Calculated properties

At the PBEsol level, the (11-20) surface of VHf2TaC4 (space group R-3m) (7.9 Å film) shows a WF of 3.84 eV.
According to MGGAC, a (110)-oriented surface of B1 Pd2 (space group Pnnm, #58) (10.4 Å film) has a WF of 4.38 eV.
According to HSE12s, a (110)-oriented surface of In1 Nb3 (space group P4/mmm, #123) (12.0 Å film) has a WF of 4.69 eV.
According to HISS, a (0001)-oriented surface of Pd3 V1 (space group P6_3/mmc, #194) (4.4 Å film) (remark: doubtful) has a WF of 4.80 eV.
According to HSE12, a (11-20)-oriented surface of Mo2 N4 Ti1 V1 (space group P-6m2, #187) (7.0 Å film) has a WF of 3.98 eV.
At the HSE06 level, the (101) surface of Ta5Rh4Pd (space group P4/mmm) (11.2 Å film) shows a WF of 4.01 eV.
At the r2SCAN level, a (10-11)-oriented surface of Ir2 Ni3 (space group R-3m, #166) (4.5 Å film) shows a WF of 4.93 eV.
According to TM, a (001)-oriented surface of monoclinic NiCo2Se4 (5.3 Å film) has a WF of 4.95 eV.
According to r2SCAN, a (100)-oriented surface of Cu2 La2 O5 (space group Pbam, #55) (5.4 Å film) has a WF of 3.61 eV.
According to HSE12+SOC, a (100)-oriented surface of In3 Sc1 Zr2 (space group Cmmm, #65) (6.6 Å film) has a WF of 3.87 eV.
According to PBEsol, a (010)-oriented surface of Fe1 P1 Re1 (space group Pnma, #62) (5.6 Å film) has a WF of 5.01 eV.
At the r2SCAN level, a (110)-oriented surface of Au3 Bi2 Sn2 (space group C2/m, #12) (12.1 Å film) shows a WF of 4.47 eV.
At the MGGAC level, a (10-10)-oriented surface of Ir1 La2 (space group P-3m1, #164) (7.3 Å film) shows a WF of 2.55 eV.
According to r2SCAN, a (10-11)-oriented slab of Ir1 Pd2 Sn4 (about 11 Å thick (on the ordered crystal's own axes)) has a WF of 4.36 eV.
At the LDA level, a (010)-oriented surface of Co1 V5 (space group Cmmm, #65) (18.3 Å film) shows a WF of 4.57 eV.
At the r2SCAN level, a (100)-oriented surface of Mo1 Si1 Ta1 (space group Pnma, #62) (10.2 Å film) shows a WF of 3.51 eV.